Pb3GeSn2 in P3m1 | r2SCAN | ΔEf 0.15 eV atom⁻¹
ordered Ge1.5Si1.5N4 in C2 | PBE+D3(BJ) (remark: doubtful: it includes the strain energy of another functional's geometry) | ΔEf -0.67 eV atom⁻¹
Mg2HgSeTe2 in P3m1 | PBE+D3(BJ) (remark: doubtful: it includes the strain energy of another functional's geometry) | ΔEf -0.64 eV atom⁻¹
Sb2AlP3 in P-3m1 | LDA | ΔEf -0.01 eV atom⁻¹
ZrTiPd2Sn2 in P-4m2 | PBEsol | ΔEf -0.73 eV atom⁻¹
Co2AgAl in Fm-3m | LAK (remark: doubtful: it includes the strain energy of another functional's geometry) | ΔEf 0.34 eV atom⁻¹
Cu2PbSnSe5 in P3m1 | r2SCAN (remark: doubtful: it includes the strain energy of another functional's geometry) | ΔEf -0.23 eV atom⁻¹
CdB4Ga in Pmmm | LDA (remark: doubtful: it includes the strain energy of another functional's geometry) | ΔEf 0.52 eV atom⁻¹